Calculated properties

r2SCAN gives Er3Ag3Ga8 (Immm) an ε″ (interband, 3 eV) of 21 and an ε″ (interband, 5 eV) of 6.2.
r2SCAN predicts that ScCu2Zn (Fm-3m) has an ε″ (interband, 0.5 eV) of 77, an ε″ (interband, 0.75 eV) of 38, an ε″ (interband, 1 eV) of 30, an ε″ (interband, 1.25 eV) of 22, an ε″ (interband, 1.5 eV) of 14 and an ε″ (interband, 2 eV) of 7.1.
r2SCAN gives Y5Ru4Cu (P4/mmm) an ε″ (interband, 3 eV) of 9.0 and an ε″ (interband, 5 eV) of 9.8.
r2SCAN predicts that LaNiCuAl5 (Imm2) has an ε″ (interband, 0.5 eV) of 31, an ε″ (interband, 0.75 eV) of 22, an ε″ (interband, 1 eV) of 23, an ε″ (interband, 1.25 eV) of 23, an ε″ (interband, 1.5 eV) of 28 and an ε″ (interband, 2 eV) of 31.
r2SCAN predicts that CuSbS (Pnma) has an ε″ (interband, 0.5 eV) of 3.9, an ε″ (interband, 0.75 eV) of 7.4, an ε″ (interband, 1 eV) of 6.1, an ε″ (interband, 1.25 eV) of 7.0, an ε″ (interband, 1.5 eV) of 6.4 and an ε″ (interband, 2 eV) of 11.
r2SCAN predicts that Ca3Rh3Zn (Cmcm) has an ε″ (interband, 3 eV) of 11 and an ε″ (interband, 5 eV) of 4.2.
r2SCAN gives Sr2MgAu3Ge4 (P-4m2) an ε″ (interband, 0.5 eV) of 94, an ε″ (interband, 0.75 eV) of 44, an ε″ (interband, 1 eV) of 24, an ε″ (interband, 1.25 eV) of 20, an ε″ (interband, 1.5 eV) of 15 and an ε″ (interband, 2 eV) of 8.5.
r2SCAN predicts that Ca2Ir3Ga (R-3m) has an ε″ (interband, 0.5 eV) of 71, an ε″ (interband, 0.75 eV) of 54, an ε″ (interband, 1 eV) of 43, an ε″ (interband, 1.25 eV) of 44, an ε″ (interband, 1.5 eV) of 32 and an ε″ (interband, 2 eV) of 22.
r2SCAN gives Ba2Pt4In3Sb (P-4m2) an ε″ (interband, 3 eV) of 6.5 and an ε″ (interband, 5 eV) of 6.6.
r2SCAN predicts that NiRuGe4 (I4/mcm) has an ε″ (interband, 0.5 eV) of 78, an ε″ (interband, 0.75 eV) of 35, an ε″ (interband, 1 eV) of 24, an ε″ (interband, 1.25 eV) of 23, an ε″ (interband, 1.5 eV) of 21 and an ε″ (interband, 2 eV) of 15.
r2SCAN gives CuAgAl2 (Cmcm) an ε″ (interband, 3 eV) of 13 and an ε″ (interband, 5 eV) of 3.5.
r2SCAN gives Ti2PdSi2 (C2/m) an ε″ (interband, 0.5 eV) of 68, an ε″ (interband, 0.75 eV) of 42, an ε″ (interband, 1 eV) of 38, an ε″ (interband, 1.25 eV) of 33, an ε″ (interband, 1.5 eV) of 24 and an ε″ (interband, 2 eV) of 19.